We ran r²SCAN+rVV10 on a surface Ru atom (bonded to O and 9 Ru, and to Mo of the adsorbate; 1.1 Å below the adsorbate-free surface's top heavy atom) beside intact adsorbed Mo(C6H6)2 on O-precovered Ru(0001) (0.25 ML, hcp sites, 2×2) (coverage 0.99 per nm²) (remark: partly dissociated, with a bond stretched by over 18%; at best metastable, as a reacted form is lower; a bond of the surface opens) and found that its bond length Ru-O is 2.08 Å, its shortest bond length Ru-Ru is 2.53 Å, its longest bond length Ru-Ru is 2.93 Å and its bond length Ru-Mo (to the adsorbate) is 2.59 Å.